Calculated properties

| Compound | Symmetry | Case | Theory | Result |
|---|---|---|---|---|
| TaFeSi | No. 62 | Ti dopant on a Ta site, 1 out of 8 | r2SCAN | lattice parameter along the a axis 6.136 Å; length of lattice vector b 3.738 Å; c lattice constant 6.873 Å; avg. dopant–NN distance (16 neighbors) 2.871 Å; volume change per atom -0.187 % |
| Ga8P7As | Fmm2 | Si substituting for Ga (site 4 of 4), 1 in 24 | r2SCAN | lattice parameter along the a axis 7.751 Å; length of lattice vector b 15.48 Å; c lattice constant 10.93 Å; avg. dopant–NN distance (4 neighbors) 2.292 Å; volume change per atom -0.250 % |